DFT results

According to LDA, half-Heusler RhHfAs (F-43m) (remark: doubtful: the gap is so narrow that the bands may be inverted) has a direction-averaged hole mass m_h (harmonic mean) of 0.188 m_0. According to HSEsol, Mg4SSe3 (R3m) has a calculated minimum direct band gap of 3.517 eV. According to PBEsol+SOC, PtRhWV (Pmmm) has an electronic density of states near the Fermi level (within about 0.2 eV) of 0.570 states/eV per atom and an average v_F of 5.478 10⁵ m/s. At the LDA level, Ru2Nb5Ta (I4/mmm) shows an electronic density of states near the Fermi level (within about 0.4 eV) of 0.720 states/eV per atom. At the GGA-PBEsol level, Cd2RbCsP2 (P-3m1) shows an average volume per atom of 30 Å^3/atom. According to PET-OMat-S+D3(BJ) (machine-learned potential), Rb2SeCl4Br2 (I4/mmm) has an isotropic shear modulus μ (Hill approximation) of 8.04 GPa, a VRH Young's modulus of 20.27 GPa, a C11 of 25.18 GPa, a C12 of 6.63 GPa, a C13 of 10.74 GPa and a C33 of 20.54 GPa. According to HSE, ScAgZnAl (F-43m) (+2% biaxial strain in the (001) plane) (remark: doubtful: the average over energy may be far from the value at the Fermi level itself, and can even change the other way) has an electronic density of states near the Fermi level (within about 0.2 eV) of 0.280 states/eV per atom. According to GGA-PBEsol, WTaTi2N4 (I4/mmm) has a ΔE_f of -1.3 eV atom⁻¹.